DFT-HSE06 run on AgGaSO (I212121) finished: average distance from O to its 4 nearest neighbors = 2.217 Å
DFT-r2SCAN run on Hf4O3N2 (C2/m) finished: average distance from O to its 4 nearest neighbors = 2.214 Å, average distance from N to its 4 nearest neighbors = 2.179 Å